Relaxed structures from a DFT study of interstitial H near the interface of Al2SiO5 on GaN(0001)

They can include metastable forms and reference structures, such as a clean host or a free molecule. Learned potentials proposed many of the starting structures, and made any amorphous part.

A periodic cell (Al30Ga75H5N75O76Si15, net moment 1 μB), relaxed in r2SCAN:
276
Lattice="11.4785 0 0 -0.4415 11.47 0 0.5053 -0.5656 23.5528" pbc="T T T"
N 3.595 0.93 0.03
N 7.243 8.613 0.041
N 1.002 10.142 0.039
N 0.472 1.666 0.068
N 2.7 3.968 0.07
N 8.082 5.562 0.078
N 10.288 7.855 0.064
N 9.388 10.879 0.077
Ga 8.465 0.733 0.497
Ga 5.391 1.503 0.497
Ga 3.643 7.541 0.536
Ga 7.582 3.743 0.554
Ga 4.51 4.522 0.576
Ga 1.426 5.299 0.627
Ga 9.881 6.016 0.616
Ga 6.7 6.833 0.623
Ga 5.853 9.84 0.56
Ga 2.825 10.561 0.59
Ga 2.25 2.201 0.685
Ga 10.693 3.011 0.652
Ga 0.593 8.337 0.656
Ga 8.941 9.088 0.722
Ga -0.324 11.382 0.722
N 8.478 0.695 2.48
N 5.404 1.452 2.478
N 7.606 3.748 2.519
N 4.516 4.504 2.549
N 3.623 7.567 2.532
N 5.854 9.887 2.527
N 2.3 2.199 2.612
N 10.697 2.986 2.597
N 1.435 5.3 2.58
N 9.832 6.047 2.572
N 6.729 6.816 2.58
N 0.569 8.338 2.589
N 8.953 9.106 2.638
N 2.764 10.624 2.553
N -0.338 11.382 2.638
Ga 6.722 0.193 3.168
Ga 3.651 0.931 3.194
Ga 0.536 1.706 3.25
Ga 8.917 2.474 3.176
Ga 5.839 3.236 3.161
Ga 2.757 4.003 3.194
Ga 11.15 4.774 3.215
Ga 8.052 5.534 3.183
Ga 4.952 6.294 3.17
Ga 1.892 7.067 3.232
Ga 10.281 7.824 3.232
Ga 7.162 8.599 3.204
Ga 4.086 9.346 3.176
Ga 1.012 10.12 3.237
Ga 9.357 10.904 3.226
N 6.728 0.189 5.131
N 8.931 2.47 5.132
N 5.841 3.237 5.121
N 8.055 5.532 5.141
N 4.954 6.297 5.13
N 4.079 9.357 5.141
N 3.638 0.937 5.154
N 0.546 1.701 5.196
N 2.75 3.995 5.154
N 11.151 4.766 5.161
N 1.876 7.068 5.178
N 10.276 7.836 5.179
N 7.164 8.6 5.157
N 0.996 10.127 5.185
N 9.372 10.897 5.171
Ga 11.581 -0.084 5.83
Ga 8.49 0.696 5.794
Ga 5.399 1.462 5.776
Ga 2.319 2.215 5.811
Ga 10.695 2.984 5.787
Ga 7.604 3.744 5.765
Ga 4.518 4.516 5.77
Ga 1.44 5.278 5.795
Ga 9.825 6.043 5.777
Ga 6.715 6.806 5.767
Ga 3.651 7.574 5.795
Ga 0.564 8.348 5.828
Ga 8.932 9.105 5.796
Ga 5.837 9.873 5.787
Ga 2.764 10.625 5.819
N 8.504 0.694 7.744
N 5.388 1.468 7.725
N 10.703 2.983 7.738
N 7.607 3.74 7.72
N 4.509 4.518 7.723
N 1.442 5.281 7.743
N 9.838 6.045 7.721
N 6.71 6.804 7.718
N 3.651 7.57 7.741
N 8.937 9.1 7.75
N 5.832 9.875 7.742
N 11.573 -0.091 7.796
N 2.312 2.209 7.781
N 0.575 8.364 7.782
N 2.754 10.621 7.785
Ga 6.722 0.203 8.343
Ga 8.057 5.541 8.308
Ga 3.647 0.927 8.41
Ga 0.529 1.702 8.394
Ga 8.942 2.48 8.374
Ga 5.827 3.255 8.36
Ga 2.759 4.011 8.391
Ga 11.158 4.766 8.359
Ga 4.95 6.287 8.399
Ga 1.896 7.064 8.392
Ga 10.28 7.83 8.365
Ga 7.16 8.587 8.361
Ga 4.077 9.333 8.426
Ga 9.355 10.873 8.427
Ga 0.997 10.143 8.473
N 8.079 5.555 10.235
N 6.717 0.233 10.267
N 8.953 2.497 10.335
N 5.819 3.272 10.307
N 11.173 4.761 10.311
N 1.903 7.06 10.326
N 10.313 7.82 10.304
N 7.149 8.575 10.302
N 3.644 0.919 10.382
N 0.507 1.698 10.36
N 2.746 4.011 10.361
N 4.943 6.266 10.358
N 4.077 9.304 10.379
N 9.314 10.862 10.408
N 0.985 10.175 10.491
Ga 5.409 1.473 10.935
Ga 2.292 2.211 10.884
Ga 7.602 3.801 10.85
Ga 9.836 6.046 10.855
Ga 6.722 6.785 10.889
Ga 0.588 8.327 10.948
Ga 5.85 9.89 10.897
Ga 8.444 0.72 10.964
Ga 10.703 3.012 10.978
Ga 4.506 4.515 11.043
Ga 1.439 5.306 10.962
Ga 8.914 9.023 11.01
Ga 11.492 -0.059 11.051
Ga 3.646 7.53 11.115
Ga 2.822 10.595 11.117
H 9.021 8.657 12.489
O 6.016 10.361 12.606
O 2.237 2.1 12.747
O 7.575 3.84 12.699
O 9.796 5.685 12.703
O 6.841 6.416 12.677
O 8.353 1.095 12.834
O 5.46 1.825 12.795
O 0.964 8.186 12.761
O 11.093 0.38 12.906
O 11.103 3.166 12.886
O 4.165 4.172 12.912
O 1.19 5.462 12.864
O 3.575 7.085 12.895
O 3.311 10.429 12.883
Al 7.115 2.271 13.408
Al 0.62 1.788 13.514
Al 11.143 4.841 13.49
Al 8.193 5.44 13.504
Al 3.871 2.247 13.599
Al 2.154 6.67 13.791
Al 9.51 0.192 13.887
O 8.141 10.103 14.013
Si 6.454 10.091 14.095
Si 0.554 8.833 14.188
Al 6.352 7.054 14.281
Si 4.281 4.774 14.445
O 1.334 10.22 14.44
Si 2.878 10.8 14.376
O 10.495 8.899 14.479
O 3.469 0.898 14.637
O 8.129 7.045 14.617
O 5.942 8.662 14.623
O 5.564 5.607 14.847
O 8.758 4.487 14.876
Al 8.836 8.643 14.85
O 7.114 2.414 15.079
O 4.089 3.259 15.129
O 2.954 5.526 15.099
O 1.158 7.553 15.088
O 6.477 -0.267 15.158
O 0.792 1.744 15.189
O 11.198 5.254 15.267
O 9.736 0.76 15.468
O 3.556 10.282 15.841
Si 9.766 4.763 16.03
Al 0.098 6.765 16.438
O 8.625 9.241 16.423
Al 5.615 -0.358 16.648
Al 1.06 0.83 16.567
Si 6.678 2.451 16.575
Al 3.626 2.419 16.744
O 5.307 1.539 16.839
O 10.111 3.373 16.851
O 0.758 10.585 16.875
Al 9.496 1.383 17.011
O 1.787 3.525 16.972
Al 2.787 5.068 16.962
O 9.698 6.121 16.957
O 6.628 3.905 17.223
O 2.691 0.987 17.285
O 1.465 6.195 17.421
O 11.156 8.158 17.409
Al 2.658 10.646 17.388
O 7.776 1.612 17.523
Al 0.245 3.253 17.7
O 4.029 3.915 17.726
O 3.893 6.631 17.691
O 6.711 6.797 17.729
Si 8.146 9.714 17.834
O 6.533 10.145 17.758
O 11.315 1.401 17.882
Si 0.39 9.434 17.976
O 9.368 -0.268 18.234
Al 8.433 6.748 18.227
O 2.026 9.069 18.195
O 4.211 10.822 18.213
Si 5.322 6.915 18.522
Al 2.412 7.339 18.451
Al 5.576 4.099 18.592
O 8.441 8.457 18.828
O 11.316 4.117 19.151
Al 5.443 10.079 19.217
O 11.245 10.207 19.214
Al 10.751 0.161 19.254
O 8.823 5.32 19.271
O 4.968 8.319 19.278
Al 7.541 1.737 19.382
O 9.166 2.552 19.435
O 5.386 5.599 19.549
H 3.156 2.395 19.562
O 6.197 2.825 19.639
Si 9.761 4.098 19.656
O 7.095 0.089 19.963
O 2.069 6.969 20.054
O 10.678 0.904 20.907
O 5.355 10.033 21.082
O 1.746 -0.362 21.303
O 7.674 1.982 21.34
O 1.387 2.577 21.335
O 10.121 3.822 21.286
O 2.331 4.727 21.303
O 9.394 7.308 21.297
O 6.36 7.503 21.342
O 8.047 9.863 21.34
O 4.63 2.593 21.448
O 2.934 9.056 21.356
Al 9.442 2.149 21.541
Si 6.256 2.938 21.521
O 6.703 4.484 21.498
Al 5.675 5.881 21.504
O 0.284 6.028 21.471
Si 2.426 6.354 21.494
O 4.057 6.686 21.5
Al 4.612 8.444 21.523
O 0.238 8.654 21.451
Si 6.761 10.81 21.477
Al 0.458 4.239 21.582
Al 7.936 8.145 21.691
Al 0.821 0.99 21.768
Al 3.051 3.195 21.765
Si 1.525 9.6 21.815
Si 10.878 7.322 21.859
H 4.053 0.366 22.562
H 8.552 5.008 22.61
H 9.898 10.234 22.61
N 7.185 -0.333 23.252
N 9.475 1.941 23.434
N 6.328 2.7 23.423
N 2.32 6.526 23.368
N 11.694 4.179 23.52
N 5.48 5.722 23.527
N 4.635 8.744 23.491

A periodic cell (Al30Ga75H5N75O76Si15, charge +1), relaxed in r2SCAN:
276
Lattice="11.4785 0 0 -0.4415 11.47 0 0.5053 -0.5656 23.5528" pbc="T T T"
N 3.59 0.933 0.034
N 0.466 1.671 0.05
N 1.009 10.141 0.029
N 2.694 3.972 0.087
N 8.059 5.572 0.092
N 4.982 6.312 0.148
N 10.301 7.849 0.061
N 7.257 8.616 0.064
N 9.39 10.882 0.073
Ga 8.466 0.734 0.508
Ga 5.382 1.512 0.505
Ga 10.68 3.019 0.627
Ga 7.556 3.748 0.558
Ga 4.483 4.514 0.649
Ga 1.415 5.309 0.624
Ga 9.88 6.008 0.618
Ga 3.61 7.577 0.604
Ga 5.849 9.837 0.57
Ga 2.83 10.565 0.593
Ga 2.241 2.196 0.696
Ga 6.741 6.862 0.723
Ga 0.606 8.334 0.66
Ga 8.958 9.096 0.734
Ga -0.32 11.386 0.716
N 8.477 0.693 2.481
N 5.401 1.456 2.479
N 7.595 3.751 2.518
N 5.85 9.885 2.532
N 2.293 2.2 2.615
N 10.69 2.989 2.574
N 4.506 4.504 2.591
N 1.429 5.304 2.578
N 9.83 6.045 2.568
N 6.737 6.823 2.642
N 3.613 7.578 2.57
N 0.569 8.34 2.588
N 8.957 9.107 2.644
N 2.765 10.625 2.551
N -0.337 11.383 2.629
Ga 6.72 0.194 3.171
Ga 3.647 0.932 3.198
Ga 0.527 1.708 3.245
Ga 8.914 2.475 3.171
Ga 5.837 3.233 3.181
Ga 2.741 4.002 3.212
Ga 11.147 4.771 3.214
Ga 8.06 5.526 3.207
Ga 4.946 6.3 3.199
Ga 10.282 7.822 3.238
Ga 7.168 8.616 3.233
Ga 4.085 9.357 3.2
Ga 1.012 10.122 3.239
Ga 9.361 10.906 3.23
Ga 1.879 7.066 3.251
N 6.726 0.185 5.13
N 8.929 2.467 5.124
N 5.84 3.234 5.131
N 4.95 6.297 5.148
N 3.636 0.934 5.153
N 0.541 1.698 5.188
N 2.744 3.993 5.162
N 11.148 4.762 5.157
N 8.057 5.526 5.153
N 1.872 7.066 5.189
N 10.276 7.832 5.18
N 7.164 8.604 5.174
N 4.079 9.358 5.154
N 0.996 10.124 5.184
N 9.373 10.893 5.171
Ga 11.581 -0.087 5.829
Ga 8.489 0.693 5.79
Ga 5.398 1.456 5.778
Ga 2.314 2.21 5.808
Ga 10.692 2.979 5.784
Ga 7.606 3.737 5.77
Ga 4.513 4.513 5.776
Ga 1.433 5.275 5.801
Ga 9.827 6.04 5.783
Ga 6.716 6.805 5.774
Ga 3.646 7.575 5.807
Ga 0.561 8.347 5.834
Ga 8.935 9.103 5.802
Ga 5.834 9.873 5.802
Ga 2.761 10.623 5.825
N 8.504 0.685 7.738
N 5.39 1.46 7.721
N 10.702 2.974 7.732
N 7.609 3.732 7.718
N 4.507 4.512 7.725
N 1.437 5.277 7.745
N 9.838 6.039 7.722
N 6.711 6.798 7.721
N 3.648 7.57 7.75
N 11.575 -0.098 7.792
N 2.309 2.201 7.774
N 0.574 8.359 7.785
N 8.938 9.089 7.751
N 5.828 9.866 7.753
N 2.754 10.615 7.787
Ga 6.724 0.194 8.339
Ga 8.057 5.533 8.306
Ga 3.648 0.923 8.401
Ga 0.528 1.695 8.387
Ga 8.942 2.471 8.368
Ga 5.83 3.247 8.35
Ga 2.753 4.002 8.381
Ga 11.154 4.755 8.354
Ga 4.949 6.284 8.392
Ga 1.893 7.059 8.393
Ga 10.283 7.822 8.368
Ga 7.161 8.579 8.364
Ga 4.071 9.33 8.442
Ga 9.356 10.863 8.416
Ga 0.999 10.138 8.473
N 8.078 5.544 10.232
N 6.722 0.217 10.261
N 8.954 2.484 10.328
N 5.824 3.261 10.295
N 2.738 3.998 10.347
N 11.165 4.744 10.303
N 4.941 6.262 10.347
N 1.901 7.05 10.327
N 10.319 7.805 10.307
N 7.15 8.563 10.305
N 3.652 0.917 10.367
N 0.51 1.684 10.354
N 4.066 9.301 10.407
N 9.317 10.843 10.392
N 0.992 10.167 10.49
Ga 7.604 3.789 10.843
Ga 8.454 0.703 10.941
Ga 5.42 1.461 10.912
Ga 2.296 2.197 10.868
Ga 1.429 5.292 10.939
Ga 9.835 6.031 10.85
Ga 6.721 6.772 10.88
Ga 0.592 8.321 10.949
Ga 5.853 9.879 10.894
Ga 11.492 -0.077 11.03
Ga 10.704 2.994 10.97
Ga 4.504 4.506 11.002
Ga 8.919 9.009 11.004
Ga 3.644 7.512 11.115
Ga 2.82 10.61 11.125
H 9.037 8.639 12.482
O 5.986 10.336 12.609
O 2.266 2.036 12.74
O 7.582 3.816 12.695
O 9.782 5.652 12.696
O 6.821 6.384 12.666
O 8.371 1.058 12.808
O 5.488 1.797 12.781
O 1.149 5.463 12.831
O 1.002 8.215 12.766
O 11.095 0.339 12.879
O 11.118 3.131 12.883
O 4.164 4.162 12.853
O 3.568 7.051 12.9
O 3.282 10.648 12.916
Al 7.148 2.238 13.387
Al 0.627 1.735 13.489
Al 3.903 2.237 13.53
Al 11.128 4.811 13.477
Al 8.182 5.424 13.493
Al 2.116 6.658 13.752
Al 9.522 0.154 13.86
O 8.143 10.07 13.996
Si 6.457 10.062 14.085
Si 0.575 8.84 14.201
Al 6.34 7.047 14.258
Si 4.266 4.775 14.383
Si 2.872 10.865 14.44
O 10.511 8.9 14.481
O 1.369 10.207 14.509
O 8.12 7.037 14.589
O 5.927 8.645 14.625
O 3.53 0.986 14.777
O 5.497 5.646 14.839
Al 8.847 8.62 14.826
O 8.7 4.505 14.902
O 4.195 3.244 15.036
O 2.849 5.378 15.019
O 0.837 1.589 15.138
O 7.234 2.32 15.063
O 1.157 7.529 15.073
O 6.503 -0.312 15.168
O 11.157 5.24 15.253
O 9.725 0.715 15.447
O 3.566 10.311 15.873
Si 9.725 4.772 16.041
Al 0.084 6.755 16.405
O 8.605 9.17 16.418
Al 3.816 2.149 16.454
Si 6.761 2.398 16.538
Al 1.111 1.009 16.682
Al 5.212 11.005 16.657
O 5.426 1.437 16.809
Al 2.477 4.741 16.751
O 9.976 3.425 16.939
Al 9.471 1.206 17.019
O 1.408 3.373 16.956
O 9.705 6.141 16.969
O 0.759 10.706 16.971
O 6.534 3.865 17.114
O 2.768 1.019 17.335
O 1.485 6.11 17.332
O 11.21 8.173 17.369
Al 2.657 10.669 17.433
O 3.838 3.771 17.514
O 3.965 7.024 17.476
O 7.819 1.625 17.572
O 6.741 6.771 17.75
Si 8.147 9.659 17.828
O 6.538 10.103 17.77
Al 11.474 3.239 17.865
O 11.209 1.393 17.953
Si 0.388 9.468 17.973
O 9.358 -0.328 18.215
Al 8.454 6.755 18.235
O 2.011 9.082 18.201
O 4.232 10.793 18.235
Al 2.424 7.33 18.284
Al 5.382 3.969 18.39
Si 5.309 7.076 18.36
O 8.462 8.441 18.851
O 5.072 5.574 19.248
O 11.194 10.153 19.242
Al 10.706 0.106 19.293
O 11.257 4.157 19.322
O 8.765 5.361 19.317
Al 5.471 10.117 19.26
Al 7.472 1.786 19.408
O 5.094 8.335 19.378
O 9.107 2.603 19.549
O 6.082 2.836 19.546
H 4.195 5.635 19.677
Si 9.671 4.154 19.771
O 2.258 6.808 19.892
O 7.113 0.094 19.987
O 10.642 0.9 20.919
O 5.32 10.063 21.12
O 1.771 -0.371 21.29
O 7.571 2.047 21.335
O 1.379 2.561 21.292
O 2.341 4.703 21.296
O 9.415 7.27 21.312
O 2.888 8.921 21.335
O 8.019 9.833 21.345
O 4.549 2.496 21.412
O 10.04 3.886 21.387
O 6.472 4.508 21.414
O 0.405 6.095 21.442
Si 2.398 6.349 21.449
O 6.374 7.463 21.405
O 0.224 8.673 21.438
Al 9.377 2.171 21.539
Si 6.135 2.938 21.535
Al 0.45 4.242 21.52
O 4.083 6.61 21.483
Al 4.618 8.42 21.476
Si 6.749 10.8 21.507
Al 7.956 8.12 21.715
Al 0.816 0.977 21.751
Al 3.019 3.172 21.802
Si 1.529 9.588 21.81
Al 5.677 5.936 21.869
Si 10.902 7.334 21.866
H 4.051 0.384 22.566
H 8.551 5.045 22.626
H 9.897 10.237 22.607
N 7.186 -0.324 23.263
N 9.44 1.944 23.425
N 6.281 2.729 23.425
N 2.338 6.528 23.363
N 11.694 4.189 23.484
N 4.633 8.737 23.474

A periodic cell (Al30Ga75H5N75O76Si15, charge +1), relaxed in r2SCAN:
276
Lattice="11.4785 0 0 -0.4415 11.47 0 0.5053 -0.5656 23.5528" pbc="T T T"
N 3.586 0.924 0.022
N 7.235 8.605 0.03
N 0.998 10.135 0.035
N 0.463 1.659 0.052
N 2.683 3.963 0.073
N 8.064 5.558 0.079
N 10.282 7.849 0.063
N 9.379 10.871 0.071
Ga 8.457 0.729 0.502
Ga 5.383 1.499 0.497
Ga 10.679 3.003 0.641
Ga 7.566 3.733 0.552
Ga 4.494 4.511 0.574
Ga 1.403 5.282 0.63
Ga 9.866 5.998 0.618
Ga 6.691 6.832 0.631
Ga 3.63 7.536 0.574
Ga 5.853 9.839 0.566
Ga 2.815 10.562 0.607
Ga 2.237 2.188 0.687
Ga 0.586 8.338 0.669
Ga 8.927 9.087 0.729
Ga -0.336 11.38 0.721
N 8.47 0.687 2.477
N 5.394 1.447 2.471
N 7.594 3.74 2.511
N 4.505 4.502 2.537
N 3.611 7.558 2.533
N 5.843 9.88 2.522
N 2.29 2.191 2.607
N 10.688 2.98 2.583
N 1.422 5.296 2.571
N 9.823 6.039 2.564
N 6.713 6.81 2.574
N 0.561 8.332 2.588
N 8.943 9.098 2.636
N 2.757 10.616 2.554
N -0.347 11.375 2.632
Ga 6.713 0.189 3.17
Ga 3.643 0.927 3.199
Ga 8.908 2.468 3.175
Ga 5.829 3.229 3.163
Ga 2.747 3.996 3.195
Ga 11.138 4.764 3.219
Ga 8.041 5.524 3.183
Ga 4.943 6.283 3.183
Ga 1.877 7.057 3.242
Ga 10.27 7.815 3.237
Ga 7.152 8.593 3.212
Ga 4.08 9.342 3.187
Ga 1.002 10.116 3.245
Ga 9.348 10.898 3.23
Ga 0.525 1.701 3.251
N 6.719 0.181 5.127
N 8.923 2.463 5.127
N 5.831 3.23 5.116
N 2.742 3.988 5.147
N 8.047 5.525 5.135
N 4.945 6.289 5.131
N 4.072 9.348 5.141
N 3.631 0.929 5.152
N 0.537 1.694 5.191
N 11.143 4.758 5.157
N 1.869 7.06 5.178
N 10.268 7.827 5.176
N 7.156 8.592 5.156
N 0.988 10.119 5.184
N 9.364 10.889 5.169
Ga 11.573 -0.091 5.834
Ga 8.482 0.689 5.795
Ga 5.392 1.454 5.779
Ga 2.31 2.208 5.812
Ga 10.686 2.975 5.79
Ga 7.596 3.736 5.766
Ga 4.509 4.507 5.775
Ga 1.431 5.268 5.799
Ga 9.817 6.035 5.78
Ga 6.708 6.798 5.772
Ga 3.643 7.566 5.802
Ga 0.555 8.34 5.833
Ga 8.925 9.098 5.799
Ga 5.83 9.866 5.793
Ga 2.756 10.618 5.824
N 8.497 0.685 7.742
N 5.382 1.46 7.723
N 10.696 2.975 7.737
N 7.601 3.731 7.717
N 4.503 4.509 7.723
N 1.436 5.272 7.743
N 9.831 6.036 7.72
N 6.704 6.795 7.718
N 3.645 7.561 7.743
N 8.931 9.091 7.749
N 5.826 9.866 7.742
N 11.567 -0.099 7.795
N 2.305 2.201 7.778
N 0.568 8.355 7.782
N 2.748 10.613 7.784
Ga 6.716 0.194 8.346
Ga 8.051 5.531 8.311
Ga 3.641 0.92 8.41
Ga 0.523 1.694 8.396
Ga 8.935 2.472 8.375
Ga 5.822 3.246 8.363
Ga 2.753 4.002 8.394
Ga 11.152 4.757 8.36
Ga 4.945 6.278 8.402
Ga 1.89 7.055 8.394
Ga 10.274 7.821 8.369
Ga 7.155 8.577 8.363
Ga 4.07 9.325 8.43
Ga 9.349 10.865 8.427
Ga 0.991 10.136 8.476
N 8.074 5.545 10.236
N 6.711 0.222 10.268
N 8.948 2.487 10.335
N 5.815 3.262 10.309
N 11.168 4.752 10.31
N 1.899 7.052 10.326
N 10.309 7.81 10.307
N 7.146 8.564 10.301
N 3.64 0.912 10.379
N 0.504 1.689 10.359
N 2.742 4.001 10.362
N 4.94 6.256 10.359
N 4.07 9.297 10.383
N 9.31 10.853 10.406
N 0.981 10.167 10.491
Ga 5.404 1.463 10.936
Ga 2.289 2.2 10.886
Ga 7.599 3.791 10.853
Ga 9.831 6.036 10.856
Ga 6.718 6.775 10.892
Ga 0.585 8.319 10.948
Ga 5.846 9.878 10.894
Ga 11.488 -0.068 11.049
Ga 8.44 0.709 10.96
Ga 10.699 3.002 10.976
Ga 4.502 4.505 11.042
Ga 1.434 5.297 10.957
Ga 8.909 9.014 11.01
Ga 3.644 7.52 11.115
Ga 2.818 10.591 11.117
H 9.017 8.657 12.492
O 6.023 10.324 12.607
O 7.574 3.827 12.703
O 9.793 5.67 12.703
O 6.838 6.404 12.679
O 8.349 1.078 12.831
O 5.457 1.811 12.799
O 2.241 2.08 12.75
O 0.976 8.186 12.761
O 11.092 0.367 12.905
O 11.106 3.154 12.883
O 4.164 4.16 12.914
O 1.189 5.458 12.858
O 3.581 7.077 12.897
O 3.311 10.467 12.888
Al 7.114 2.256 13.406
Al 0.619 1.774 13.513
Al 11.146 4.83 13.481
Al 8.191 5.424 13.507
Al 3.871 2.242 13.6
Al 2.153 6.666 13.781
Al 9.511 0.182 13.88
O 8.147 10.093 14.03
Si 6.459 10.076 14.098
Si 0.563 8.832 14.187
Al 6.354 7.047 14.281
Si 4.282 4.771 14.442
Si 2.877 10.812 14.384
O 10.505 8.877 14.488
O 1.338 10.219 14.45
O 8.132 7.031 14.617
O 5.952 8.653 14.649
O 3.47 0.911 14.673
Al 8.841 8.627 14.847
O 8.753 4.476 14.889
O 5.558 5.607 14.854
O 6.477 -0.269 15.147
O 7.124 2.405 15.078
O 4.1 3.257 15.137
O 2.943 5.506 15.093
O 1.171 7.552 15.087
O 0.791 1.733 15.188
O 11.199 5.248 15.258
O 9.735 0.759 15.46
O 3.558 10.284 15.846
Si 9.774 4.763 16.028
Al 0.095 6.769 16.414
O 8.65 9.193 16.438
Al 5.619 -0.378 16.635
Al 1.077 0.857 16.583
Si 6.69 2.448 16.57
Al 3.667 2.382 16.728
O 5.33 1.522 16.845
O 10.105 3.396 16.896
Al 2.755 5.022 16.932
O 9.717 6.131 16.947
O 0.762 10.605 16.891
Al 9.503 1.37 17.001
O 1.737 3.518 16.986
O 6.609 3.9 17.221
O 2.703 0.995 17.315
O 1.46 6.179 17.399
O 11.179 8.152 17.42
Al 2.663 10.655 17.393
O 7.794 1.623 17.526
Al 11.702 3.26 17.75
O 3.998 3.888 17.736
O 3.905 6.642 17.663
O 6.739 6.794 17.674
O 6.54 10.131 17.738
Si 8.152 9.701 17.83
O 11.304 1.406 17.898
Si 0.394 9.443 17.976
O 9.37 -0.279 18.226
Al 8.454 6.761 18.194
O 2.031 9.075 18.2
O 4.221 10.812 18.212
Al 2.401 7.339 18.385
Si 5.353 6.926 18.451
Al 5.551 4.083 18.581
O 8.429 8.452 18.847
Al 10.748 0.152 19.249
O 11.318 4.106 19.237
Al 5.46 10.076 19.203
O 11.244 10.198 19.224
O 8.824 5.336 19.26
O 5.005 8.303 19.265
Al 7.533 1.722 19.369
O 9.148 2.557 19.478
O 5.391 5.619 19.522
O 6.202 2.823 19.635
Si 9.73 4.105 19.675
O 7.096 0.066 19.938
O 2.125 6.924 20.006
H 3.951 6.554 20.401
O 10.675 0.898 20.905
O 5.345 10.05 21.081
O 1.774 -0.377 21.296
O 7.644 1.93 21.344
O 1.406 2.54 21.29
O 10.078 3.843 21.313
O 2.275 4.706 21.291
O 9.391 7.289 21.296
O 8.035 9.859 21.337
O 4.605 2.664 21.398
O 4.016 6.605 21.375
O 6.324 7.505 21.368
O 0.252 8.643 21.439
O 2.93 8.993 21.359
Al 9.418 2.14 21.532
Si 6.245 2.927 21.504
Al 0.43 4.175 21.529
O 6.759 4.461 21.479
Al 5.751 5.849 21.549
O 0.351 6.069 21.482
Si 2.164 6.324 21.512
Si 6.76 10.824 21.473
Al 4.627 8.492 21.572
Al 7.928 8.145 21.683
Al 0.825 0.967 21.754
Al 3.03 3.199 21.785
Si 1.537 9.592 21.819
Si 10.862 7.349 21.877
H 4.039 0.353 22.555
H 8.541 4.996 22.612
H 9.882 10.235 22.605
N 7.175 -0.341 23.252
N 2.314 6.53 23.343
N 9.459 1.935 23.424
N 6.307 2.698 23.405
N 11.682 4.172 23.484
N 5.454 5.725 23.492
N 4.625 8.727 23.495
